crystal & symmetry & theory & result \\
\hline
Mg2NiCu & Fm-3m & DFT-PBEsol & C44 71.77 GPa; Poisson's ratio (Voigt–Reuss–Hill average) 0.309 \\
La2Ni2SnSiP2 & P4mm & PET-OMat-S (machine-learned potential) & C44 30.13 GPa; Poisson's ratio (Voigt–Reuss–Hill average) 0.289; polycrystalline longitudinal sound velocity 4.650 km/s; S-wave velocity of the polycrystalline material 2.534 km/s; Debye temperature from elastic constants 306.2 K \\